First-principles data

| Crystal | Symmetry | Theory | Elastic Debye temperature [K] |
|---|---|---|---|
| In2GaP2As | P3m1 | r²SCAN | 311.9 |
| Sr$_2$HfSnO$_6$ | C2/m | PBE | 459.4 |